Simulation summary

## Co3Y2 in Immm
r2SCAN results
mean atomic volume: 17.9 Å3/atom

## HfK2Br4Cl2 in C2/m
r²SCAN+rVV10 results
mean atomic volume: 30.1 Å3/atom

## PtCa2Li3O6 in C2/m
r2SCAN results
mean atomic volume: 11.2 Å3/atom

## Au6Ag2Mg in C2/m
r2SCAN results
mean atomic volume: 17.9 Å3/atom